rVV10 run on Sb2O3 (No. 14), biaxial ε∥ = -3.6%, (010) plane finished: lowest zone-centre optic mode frequency (negative when imaginary) = 26.37 cm-1
PBEsol run on B19 AuTi, biaxial ε∥ = -1%, (100) plane finished: lowest zone-centre optic mode frequency (negative when imaginary) = 78.41 cm-1
PBEsol run on A-La2O3, under uniaxial strain of +0.75% in the [1-100] direction finished: lowest zone-centre optic mode frequency (negative when imaginary) = 103.3 cm-1, direction-averaged optical dielectric constant = 4.889, orientationally averaged refractive index in the long-wavelength limit = 2.211; vs experiment: unstrained La2O3 (P-3m1): electronic permittivity = 4 (refractive index squared), refractive index = 2.03 (at 589 nm, only one index listed)
PBEsol run on Al3NP2 (No. 44) finished: lowest zone-centre optic mode frequency (negative when imaginary) = 136.6 cm-1, mean phonon thermal conductivity κph at a temperature of 300 K = 43.05 W/m-K, κl,avg (300 K, no isotope scattering) = 43.06 W/m-K